Computed values

| Compound | Space group | Case | Method | Result |
|---|---|---|---|---|
| Bi$_4$Pt$_2$Rh | #12 | - | PBEsol | average DOS within approximately ±0.2 eV of the Fermi level 0.493 states/eV per atom; VRH shear modulus G 34.01 GPa; isotropic Young's modulus in the Voigt–Reuss–Hill (VRH) scheme 91.00 GPa; Poisson's ratio (Hill) 0.338; aggregate compressional wave velocity V$_P$ 3.231 km/s; shear sound speed (polycrystalline) 1.599 km/s |
| ZnHf$_3$P | #63 | - | PET-OMAD-S (machine-learned potential) | mean atomic volume 18.7 A^3/atom |
| AlHgSCl | #156 | Ga incorporated on the Hg sublattice, 1 in 9 | HSE06+D3(BJ) | calculated largest eigenvalue gap in the neighborhood of the Fermi level 1.574 eV; calculated HOMO-LUMO energy gap ΔE$_{HL}$ 0.000 eV |
| Pb$_7$SeTe$_6$ | #139 | neutral missing Te atom (site 3 of 3), 28-atom cell | M05 | calculated largest eigenvalue gap in the neighborhood of the Fermi level 1.339 eV; calculated HOMO-LUMO energy gap ΔE$_{HL}$ 1.339 eV |